Calculations on a two-dimensional structure of ZrPtS2Se2 (+4.5% uniaxial strain along a shortest lattice vector, other dimensions held) with r2SCAN (remark: doubtful) yield an E_vac − E_VBM of 6.21 eV.
With PBEsol, we obtain for a two-dimensional structure of germanium monosulfide (GeS) an E_vac − E_VBM of 5.14 eV.
Calculations on a sheet of BSb (+2% biaxial strain in its plane) with PBEsol yield an E_vac − E_VBM of 4.66 eV.
With LDA, we obtain for a two-dimensional structure of TiSeTe an E_vac − E_VBM of 5.73 eV.
Calculations on a two-dimensional structure of HfZrSiGeTe8 (-1% uniaxial strain along a shortest lattice vector) with revPBE (remark: doubtful) yield an E_vac − E_VBM of 4.56 eV.
With LAK, we obtain for a two-dimensional structure of InSbSTe2 (remark: doubtful) an E_vac − E_VBM of 5.83 eV.
Calculations on a two-dimensional structure of Hf3S5Te with r2SCAN yield an E_vac − E_VBM of 6.16 eV.
With PBEsol, we obtain for a sheet of PtSSe (remark: doubtful) an E_vac − E_VBM of 6.33 eV.
With WC, we obtain for a two-dimensional structure of hafnia (HfO2) an E_vac − E_VBM of 8.13 eV.
Calculations on a two-dimensional structure of BiSbS3 (+1.6% biaxial strain in its plane) with HSE06@PBE (remark: doubtful) yield an E_vac − E_VBM of 6.44 eV.
Calculations on a two-dimensional structure of WMoS4 (-1.5% biaxial strain in its plane) with TPSS yield an E_vac − E_VBM of 5.81 eV.
With PBEsol, we obtain for a two-dimensional structure of Cu2TeS4 an E_vac − E_VBM of 5.36 eV.
Calculations on a two-dimensional structure of cadmium oxide (CdO) with PBE+D3(BJ) yield an E_vac − E_VBM of 3.93 eV.
With LDA, we obtain for a two-dimensional structure of gallium selenide (GaSe) an E_vac − E_VBM of 5.71 eV.
With PBEsol, we obtain for a sheet of MoSSe (+2% biaxial strain in its plane) (remark: doubtful) an E_vac − E_VBM of 5.95 eV.
With WC, we obtain for a two-dimensional structure of Hf2TiS5Se an E_vac − E_VBM of 5.97 eV.
Calculations on a two-dimensional structure of Sn3S2Se4 with r2SCAN+rVV10 (remark: doubtful) yield an E_vac − E_VBM of 6.27 eV.
Calculations on a sheet of MnBi2Te4 (-0.8% biaxial strain in its plane) with HSE06 (remark: doubtful: the step to a band edge, which was taken from another method's bands, may not hold here) yield an E_vac − E_VBM of 5.17 eV.
Calculations on a two-dimensional structure of ScSbSeTe2 with PBE (remark: doubtful) yield an E_vac − E_VBM of 5.07 eV.
With HSE06, we obtain for a two-dimensional structure of CdMnCl4 an E_vac − E_VBM of 7.82 eV.
With PBE0@PBE, we obtain for a two-dimensional structure of WMoSe4 (+1% biaxial strain in its plane) an E_vac − E_VBM of 5.83 eV.
With PBEsol, we obtain for a two-dimensional structure of BiInSb2Te6 (-1.2% biaxial strain in its plane) (remark: doubtful) an E_vac − E_VBM of 4.85 eV.
Calculations on a two-dimensional structure of Bi3SbSe3Te3 with WC yield an E_vac − E_VBM of 5.40 eV.
Calculations on a two-dimensional structure of boron nitride (BN) (+2.25% biaxial strain in its plane) with HSEsol yield an E_vac − E_VBM of 6.77 eV.
Calculations on a two-dimensional structure of Bi4Te3Se3 with PBEsol+D3 yield an E_vac − E_VBM of 5.74 eV.
With LDA, we obtain for a two-dimensional structure of nickel(II) iodide (NiI2) an E_vac − E_VBM of 5.10 eV.
Calculations on a two-dimensional structure of HgGeTe2 (+2.4% biaxial strain in its plane) with LDA (remark: doubtful) yield an E_vac − E_VBM of 5.29 eV.
With PBEsol, we obtain for a two-dimensional structure of SnGeSe2 (+4% biaxial strain in its plane) (remark: doubtful) an E_vac − E_VBM of 5.06 eV.
With HSEsol, we obtain for a two-dimensional structure of V2MoReSeS7 (on the lattice of W2MoReSeS7) (remark: doubtful) an E_vac − E_VBM of 6.10 eV.
With PBE, we obtain for a sheet of LiSbSe2 (+2% biaxial strain in its plane) an E_vac − E_VBM of 4.87 eV.
With LDA, we obtain for a two-dimensional structure of molybdenum diselenide (MoSe2) an E_vac − E_VBM of 5.58 eV.
Calculations on a sheet of BiSbIBr5 (+0.75% biaxial strain in its plane) with HSE06@PBE (remark: doubtful) yield an E_vac − E_VBM of 7.31 eV.